| formula | symmetry | case | theory | result |
|---|---|---|---|---|
| SrIrRhO₆ | P312 | - | DFT (LDA) | electronic density of states near the Fermi level (within about 0.4 eV) 0.812 states/eV per atom; maximum site-projected spin moment 0.000 Bohr magnetons |
| Ni₃InSn₅ | P6/mmm | neutral N at an interstitial site, 27-atom cell | DFT-r2SCAN | electronic density of states near the Fermi level (within about 0.4 eV) 0.506 states/eV per atom |
| gamma-MoC | - | N incorporated on the C sublattice, 1 in 18 | MS-PBEl | electronic density of states near the Fermi level (within about 0.4 eV) 0.194 states/eV per atom |
| Y₃SnTe₂ | C2/m | Bi incorporated on the Y sublattice (site 2 of 2), 1 in 15 | HSE12s | electronic density of states near the Fermi level (within about 0.4 eV) 0.297 states/eV per atom |
| Mg2Ti3AlS8 | R-3m | neutral Mg-on-Ti antisite, 28-atom cell | DFT-PBEsol | electronic density of states near the Fermi level (within about 0.4 eV) 0.471 states/eV per atom; electron spin polarization in an energy window around E_F 19.19 %; total spin magnetic moment of the cell 1.674 Bohr magnetons; maximum site-projected spin moment 0.311 Bohr magnetons |
| AlB2-type TaB₂ | P6/mmm | Y incorporated on the Ta sublattice, 12.5% Y | DFT-HSE06 | electronic density of states near the Fermi level (within about 0.4 eV) 0.260 states/eV per atom |
| ZrTiN₂ | P3̄m1 | - | DFT-HSE06 | electronic density of states near the Fermi level (within about 0.4 eV) 0.318 states/eV per atom |
| Sr₃LiIn₂ | P2/m | - | MVS | electronic density of states near the Fermi level (within about 0.4 eV) 0.646 states/eV per atom |